Simulation summary

When a neutral vacancy on the Cu sublattice in a sheet of CuSO4 (24-atom simulation cell) is calculated with PBEsol, the net spin magnetic moment per cell is 1 Bohr magnetons and the largest atomic spin magnetic moment is 0.547 Bohr magnetons. When Ir substituting for Ni in wolframite-type NiMoO4 (P2/c) (1 in 4) is calculated with r2SCAN (remark: not the ground state), the net spin magnetic moment per cell is 5 Bohr magnetons and the largest atomic spin magnetic moment is 1.610 Bohr magnetons. When Ag on the Cd site (site 4 of 6) in ordered CdS0.5Te0.5 (Pm) (1/12 substitution) is calculated with HSE06 (remark: doubtful), the net spin magnetic moment per cell is 0.000 Bohr magnetons and the largest atomic spin magnetic moment is 0.000 Bohr magnetons. We ran r²SCAN+D3(BJ) on a neutral vacancy on the Sc sublattice in scandium hafnium tantalum oxide ScHfTaO6 (P42nm) (36-atom simulation cell) and found that its net spin magnetic moment per cell is 2.908 Bohr magnetons and its largest atomic spin magnetic moment is 0.539 Bohr magnetons. We ran r2SCAN on Hf substituting for La in LiLa2FeO6 (R-3) (1 in 8) (remark: not the ground state) and found that its net spin magnetic moment per cell is 11 Bohr magnetons and its largest atomic spin magnetic moment is 2.398 Bohr magnetons. We ran LDA on Bi on the Ge site in orthorhombic MgGeN2 (Pna21) (1/8 substitution) and found that its net spin magnetic moment per cell is 0.925 Bohr magnetons and its largest atomic spin magnetic moment is 0.172 Bohr magnetons. We ran HSE06 on Mn on the Co site in NbIrCo4 intermetallic (F-43m) (1/16 substitution) and found that its net spin magnetic moment per cell is 33.99 Bohr magnetons and its largest atomic spin magnetic moment is 3.884 Bohr magnetons. When a neutral vacancy on the Hf sublattice in hafnium iron germanide HfFe2Ge (Fm-3m) (32-atom simulation cell) is calculated with PBEsol (remark: doubtful: the moment doesn't fit the electron count, so bands are partly filled on this k-mesh), the net spin magnetic moment per cell is 3.774 Bohr magnetons and the largest atomic spin magnetic moment is 0.608 Bohr magnetons. When a neutral Mo-on-Te antisite (site 3 of 3) in W3MoS5Te3 (Cm) (24-atom cell) is calculated with PBEsol, the net spin magnetic moment per cell is 2 Bohr magnetons and the largest atomic spin magnetic moment is 1.958 Bohr magnetons. When N on the O site in beryllium cadmium oxide BeCdO2 (I-42d) (dopant: N, 12.5%) is calculated with HLE17, the net spin magnetic moment per cell is 1.001 Bohr magnetons and the largest atomic spin magnetic moment is 0.608 Bohr magnetons. When a neutral vacancy on the Rb sublattice in Rb2PdF3Br (Amm2) (28-atom simulation cell) is calculated with MS1, the net spin magnetic moment per cell is 1 Bohr magnetons and the largest atomic spin magnetic moment is 0.157 Bohr magnetons. We ran PBEsol on a neutral As vacancy in SrBiAsO5 (P-1) (32-atom cell) and found that its net spin magnetic moment per cell is 1 Bohr magnetons and its largest atomic spin magnetic moment is 0.295 Bohr magnetons.